Computed values

- LiNi2ZnH6 (space group P4/mmm, No. 123): DFT-r2SCAN net spin moment 0.00 μB/atom
- Pb2MnWO6 (space group R3, No. 146): r²SCAN+U net spin moment 0.00 μB/atom
- Cs2Ag2MnTe4 (space group C222, No. 21): DFT-r2SCAN net spin moment 0.33 μB/atom
- Cs2TiVCl6 (space group P-3m1, No. 164): r²SCAN+rVV10 (remark: the magnetic order is undecided) net spin moment 0.00 μB/atom